Calculated properties

rhombohedral La3Rh2 in R-3, No. 148, Hf_La center (4-fold site), 1/18 substitution; HSE06; substitution energy 0.60 eV
cubic Y3AlN in Pm-3m, No. 221, Co_Al center, 1/7 substitution; PBEsol; substitution energy 2.55 eV
trigonal Zr3Ta2AlC2 in P3m1, No. 156, Cd_Al center, 1/4 substitution; TM (remark: doubtful: it includes the strain energy of another functional's geometry); substitution energy 0.93 eV
tetragonal In4P2AsSb in I-4, No. 82, Ge_As center, 1/5 substitution; MS1 (remark: doubtful: it includes the strain energy of another functional's geometry); substitution energy 1.29 eV